First-principles data

Calculations on the reaction GaCH3* → Ga* + CH3* (decomposition of an adsorbed fragment; the group's CH3 moves to a surface Si atom that is two bonds from its site) bridging the two atoms of one dimer (Si and Si) on clean Si(001)-(2×1) apart from the reaction site (2.36 nm² supercell) with r²SCAN+rVV10 (remark: the initial surface has a lower form; the surface rearranged as it relaxed) yield a ΔE_ZPE of the reaction of 0.03 eV.